Simulation summary

Cd2SSe (space group P-4m2)
functional: PET-MAD-S 1.6 (machine-learned potential)
formation energy per atom: -0.79 eV/atom

K2PdC2 (potassium palladium carbide) (space group P-3m1, trigonal), [0001] axis strained uniaxially by +2.4%
functional: PBE
lowest ω_opt(Γ) (< 0 if imaginary): 53.47 cm^-1

Sc2Ge2Te5 (space group P-3m1)
functional: rev-vdW-DF2
remark: doubtful
directional harmonic mean hole mass ⟨1/mh*⟩⁻¹: 0.646 m₀

ScCdGe (scandium cadmium germanide) (space group P6_3mc, hexagonal), same cell size and shape as ScAuGe
functional: r2SCAN
average DOS within approximately ±0.2 eV of the Fermi level: 0.497 states/eV per atom

GaInNAs (space group R3m, rhombohedral), pressure: 3 GPa
functional: r²SCAN+rVV10
average DOS within approximately ±0.2 eV of the Fermi level: 0.202 states/eV per atom

TaVO5 (tantalum vanadium oxide) (space group Pm, monoclinic), same cell size and shape as TaNbO5
functional: PBE
mean nearest-neighbour distance: 1.871 Å
average V-site bond length (6 nearest neighbors): 2.001 Å

GeSb2S2Te2 (space group Imm2, orthorhombic)
functional: r2SCAN
formation energy per atom: -0.07 eV/atom

HfZrS4 (space group P-3m1), at 1 GPa
functional: LDA
calculated bandgap energy: 0.36 eV